Computed values

1. hexagonal Ir3V in P6_3/mmc: LDA DOS within ~0.4 eV of EF 0.509 states/eV per atom
2. tetragonal CuGaNiPd in I-4m2, Zn dopant on a Ga site (Zn(Ga)), 1/8 substitution: r2SCAN DOS within ~0.4 eV of EF 0.328 states/eV per atom
3. hexagonal AuInMg in P-62m, neutral H interstitial (H(i)), supercell size: 27 atoms: OFR2 DOS within ~0.4 eV of EF 0.312 states/eV per atom
4. rhombohedral PtTe in R-3m, Se dopant on a Pt site (Se(Pt)), 1/14 substitution: r2SCAN DOS within ~0.4 eV of EF 0.443 states/eV per atom